First-principles data

| Crystal | System | Theory | Remark | Principal ⁴³Ca hyperfine value (smallest in size) [MHz] | Principal ⁴³Ca hyperfine value (middle in size) [MHz] | Principal ⁴³Ca hyperfine value (largest in size) [MHz] |
|---|---|---|---|---|---|---|
| β-Ga2O3 | calcium substituting for gallium next to a missing oxygen atom (Ca_Ga–v_O), charge 0, spin 1/2, on the O site with 3 Ga at a mean 1.91 Å and the Ga site with 6 O at a mean 2.00 Å, about C1 symmetry, nucleus: Ca with 5 O at 2.14 to 2.31 Å, part of the defect, 3.21 Å from the atom with the most spin | hybrid DFT (HSE06) | this charge is never the stable one; the isotropic part lacks core polarization | -24.4 | -24.4 | -33.6 |